DFT results

formula & case & method & remark & result \\
\hline
bare Ru(0001) & reaction HfCp2Me2 → Hf(C5H5)Me2* + C5H5* (HfCp2Me2 = bis(cyclopentadienyl)dimethylhafnium) at a full inhibitor layer of bis(dimethylamino)dimethylsilane (bound by SiMe2(NMe2)2 → SiC6H17N2* + ½ H2; 1.9 per nm²), less one molecule per cell,, 1.57 nm² cell, gas at 10 Pa & transition-state theory on r2SCAN+rVV10 & not checked against measurements; an unconfirmed saddle; with estimated vibrations & log10 of the prefactor of the reaction from the adsorbed state in s⁻¹ (250 °C) 13.1; log10 of the rate constant of the reaction from the adsorbed state in s⁻¹ (250 °C) 3.2 \\
clean Cu(111) & reaction Ru(dmpd)2 → Ru(dmpd)* + dmpd* (Ru(dmpd)2 = bis(2,4-dimethylpentadienyl)ruthenium) at a full inhibitor layer of butanethiol (bound by BuSH → C4H9S* + ½ H2; 6.1 per nm²), surface cell area 1.48 nm², p = 10 Pa & transition-state theory on r2SCAN+rVV10 & not checked against measurements; a surface atom is drawn up, over an unknown barrier; from a constrained structure, not a true saddle; with estimated vibrations & log10 of the prefactor of the reaction from the adsorbed state in s⁻¹ (250 °C) 14.4; log10 of the rate constant of the reaction from the adsorbed state in s⁻¹ (250 °C) -27.9 \\
hydroxylated monoclinic ZrO2(-111), with 4.5 bridging OH per nm², carrying the product of O-H* + Ru(dmpd)2 → O-Ru(dmpd)* + Hdmpd & reaction Ru(dmpd)* + H2 → RuH* + Hdmpd, surface cell area 1.33 nm², p = 10 Pa & transition-state theory on r2SCAN+rVV10 & not checked against measurements; includes a rearrangement of the surface; the precursor's own reaction is doubtful; with estimated vibrations & log10 of the prefactor of the reaction from the adsorbed state in s⁻¹ (250 °C) 13.8; log10 of the rate constant of the reaction from the adsorbed state in s⁻¹ (250 °C) 6.1 \\
disordered RuO2 layer on Ru(0001), with 3.8 OH per nm² (a model of ruthenium's native oxide) & reaction Ru(tmm)(CO)3 → Ru(tmm)(CO)2* + CO (Ru(tmm)(CO)3 = tricarbonyl(trimethylenemethane)ruthenium) at a full inhibitor layer of aniline (bound by aniline + OH* → C6H6N* + H2O; 3.8 per nm²), less one molecule per cell,, 1.57 nm² cell, gas at 10 Pa & transition-state theory on r2SCAN+rVV10 & not checked against measurements; from a constrained structure, not a true saddle; one patch of a glass that a learned potential made; the true top may be higher; with estimated vibrations & log10 of the prefactor of the reaction from the adsorbed state in s⁻¹ (250 °C) 12.8; log10 of the rate constant of the reaction from the adsorbed state in s⁻¹ (250 °C) -1.0 \\
clean Co(0001) & reaction Ru(tmm)(CO)3 → Ru(tmm)(CO)2* + CO* (Ru(tmm)(CO)3 = tricarbonyl(trimethylenemethane)ruthenium) at a full inhibitor layer of butanal (bound by butanal → C4H7O* + ½ H2; 6.1 per nm²), surface cell area 1.47 nm², p = 10 Pa & transition-state theory on r2SCAN+rVV10 & not checked against measurements; from a constrained structure, not a true saddle; the inhibitors move aside, over an unknown barrier; with estimated vibrations & log10 of the prefactor of the reaction from the adsorbed state in s⁻¹ (250 °C) 12.5; log10 of the rate constant of the reaction from the adsorbed state in s⁻¹ (250 °C) -48.4 \\
bare TiN(100) & reaction Si2Cl6 → Si(SiCl3)Cl2* + Cl*, 1.16 nm² cell, gas at 10 Pa & transition-state theory on r2SCAN+rVV10 & this method missed its lab check on sticking probabilities; a lower path may exist; an unconfirmed saddle; the adsorbed molecule has a nearly broken bond; with estimated vibrations & log10 of the prefactor of the reaction from the adsorbed state in s⁻¹ (250 °C) 12.3 \\
wurtzite-phase ZnO(0001) hydroxylated to a coverage of 5.6 bridge-bonded OH per nm² & reaction O-[C3H9Si]* + HfCl4 → O-HfCl3* + [C3H9Si]Cl at a full inhibitor layer of (dimethylamino)trimethylsilane (bound by SiMe3(NMe2) + H* → SiC3H9* + C2H7N; 2.8 per nm²), less one molecule per cell,, surface cell area 1.44 nm², p = 10 Pa & transition-state theory on r2SCAN+rVV10 & not checked against measurements; an unconfirmed saddle; the polar slab has an unscreened field; with estimated vibrations & log10 of the prefactor of the reaction from the adsorbed state in s⁻¹ (250 °C) 13.1; log10 of the rate constant of the reaction from the adsorbed state in s⁻¹ (250 °C) -10.0 \\
bare W(110) & reaction MoO2(acac)2 → C10H13MoO6* + H* (by C-H scission; MoO2(acac)2 = bis(acetylacetonato)dioxomolybdenum) at a full inhibitor layer of acetylacetone (enol) (bound by Hacac → C5H7O2* + ½ H2; 2.7 per nm²), 1.48 nm² cell, gas at 10 Pa & transition-state theory on r2SCAN+rVV10 & not checked against measurements; with estimated vibrations & log10 of the prefactor of the reaction from the adsorbed state in s⁻¹ (250 °C) 8.8; log10 of the rate constant of the reaction from the adsorbed state in s⁻¹ (250 °C) -2.6 \\
w-CoO(0001) with a bridging OH density of 5.7 × 10¹⁴ cm⁻² (Co native oxide model) & reaction [C2H5O]* + Ru(tmm)(CO)3 → [C2H5O]Ru(tmm)(CO)2* + CO (Ru(tmm)(CO)3 = tricarbonyl(trimethylenemethane)ruthenium) at a full inhibitor layer of ethanol (bound by EtOH + OH* → C2H5O* + H2O; 5.7 per nm²), less one molecule per cell,, surface cell area 1.40 nm², p = 10 Pa & transition-state theory on r2SCAN+rVV10 & not checked against measurements; from a constrained structure, not a true saddle; other bonds change too; with estimated vibrations & log10 of the prefactor of the reaction from the adsorbed state in s⁻¹ (250 °C) 13.0; log10 of the rate constant of the reaction from the adsorbed state in s⁻¹ (250 °C) -16.0 \\
Ge(100)-(2×1):H with one H per dimer atom & reaction AsH3 → AsH2* + H*, surface cell area 1.28 nm², p = 10 Pa & transition-state theory on r2SCAN+rVV10 & this method missed its lab check on sticking probabilities; with estimated vibrations & log10 of the prefactor of the reaction from the adsorbed state in s⁻¹ (250 °C) 11.9; log10 of the rate constant of the reaction from the adsorbed state in s⁻¹ (250 °C) -6.6 \\
clean Mo(110) & reaction [C12H28NSi]* + MoCl5 → Cl* + [C12H28NSi]MoCl4* at a full inhibitor layer of (dimethylamino)dimethyl(octyl)silane (bound by SiMe2(nOct)(NMe2) → SiC12H28N* + ½ H2; 2.6 per nm²), surface cell area 1.54 nm², p = 10 Pa & transition-state theory on r2SCAN+rVV10 & not checked against measurements; each molecule is taken to wait as the bound ion; from a constrained structure, not a true saddle; the adsorbed precursor is ionized, so this holds only at about one per cell; the top may be a constrained point on the way into the layer; with estimated vibrations & log10 of the prefactor of the reaction from the adsorbed state in s⁻¹ (400 °C) 12.2; log10 of the rate constant of the reaction from the adsorbed state in s⁻¹ (400 °C) 0.1 \\
a-WO$_{3}$ with 4.1 OH/nm² (W native oxide model) & reaction [C2H5O]* + MoCl5 → Cl* + [C2H5O]MoCl4 at a full inhibitor layer of ethanol (bound by EtOH + OH* → C2H5O* + H2O; 3.4 per nm²), surface cell area 1.46 nm², p = 10 Pa & transition-state theory on r2SCAN+rVV10 & not checked against measurements; a higher saddle may lie on the way; an unconfirmed saddle; one patch of a glass that a learned potential made; with estimated vibrations & log10 of the prefactor of the reaction from the adsorbed state in s⁻¹ (400 °C) 13.2; log10 of the rate constant of the reaction from the adsorbed state in s⁻¹ (400 °C) -1.7 \\
amorphous Si3N4 with 4.3 NH2 and 4.3 NH per nm² & reaction Ir(MeCp)(chd) → Ir(MeCp)* + chd (Ir(MeCp)(chd) = (1,3-cyclohexadiene)(methylcyclopentadienyl)iridium), 1.16 nm² cell, gas at 10 Pa & transition-state theory on r2SCAN+rVV10 & this method missed its lab check on sticking probabilities; a higher saddle may lie on the way; a lower path may exist; its edge-sharing tetrahedra may be unusually reactive; one patch of a glass that a learned potential made; the saddle covers only part of the step; the slab has a lower form; with estimated vibrations & log10 of the prefactor of the reaction from the adsorbed state in s⁻¹ (250 °C) 12.0; log10 of the rate constant of the reaction from the adsorbed state in s⁻¹ (250 °C) -18.0 \\
amorphous MoO$_{3}$ surface bearing 4.1 OH groups per square nanometer, a model of the native oxide on Mo metal & reaction Ru(tmm)(CO)3 → Ru(tmm)(CO)2* + CO (Ru(tmm)(CO)3 = tricarbonyl(trimethylenemethane)ruthenium) at a full inhibitor layer of pyridine (bound by pyridine → C5H4N* + H*; 2.0 per nm²), less one molecule per cell,, surface cell area 1.46 nm², p = 10 Pa & transition-state theory on r2SCAN+rVV10 & not checked against measurements; from a constrained structure, not a true saddle; one patch of a glass that a learned potential made; with estimated vibrations & log10 of the prefactor of the reaction from the adsorbed state in s⁻¹ (250 °C) 14.0; log10 of the rate constant of the reaction from the adsorbed state in s⁻¹ (250 °C) -3.6 \\
amorphous HfO2 with 6.7 OH per nm² & reaction [C6H5N]H* + ZrCp(NMe2)3 → [C6H5N]Zr(C5H5)(NMe2)2* + HNMe2 (ZrCp(NMe2)3 = (cyclopentadienyl)tris(dimethylamido)zirconium) at a full inhibitor layer of aniline (bound by aniline + OH* → C6H6N* + H2O; 4.2 per nm²), 1.19 nm² cell, gas at 10 Pa & transition-state theory on r2SCAN+rVV10 & not checked against measurements; from a constrained structure, not a true saddle; one patch of a glass that a learned potential made; with estimated vibrations & log10 of the prefactor of the reaction from the adsorbed state in s⁻¹ (250 °C) 9.7; log10 of the rate constant of the reaction from the adsorbed state in s⁻¹ (250 °C) -23.3 \\
bare (001) face of TiSi$_{2}$ in the C54 structure (Strukturbericht notation) & reaction Hf(NMe2)4 → Hf(NMe2)3* + NMe2* (Hf(NMe2)4 = tetrakis(dimethylamido)hafnium) at a full inhibitor layer of ethanol (bound by EtOH → C2H5O* + H*; 5.1 per nm²), less one molecule per cell,, surface cell area 1.57 nm², p = 10 Pa & transition-state theory on r2SCAN+rVV10 & not checked against measurements; a lower path may exist; from a constrained structure, not a true saddle; the slab has a lower form; with estimated vibrations & log10 of the prefactor of the reaction from the adsorbed state in s⁻¹ (250 °C) 8.1; log10 of the rate constant of the reaction from the adsorbed state in s⁻¹ (250 °C) -4.5 \\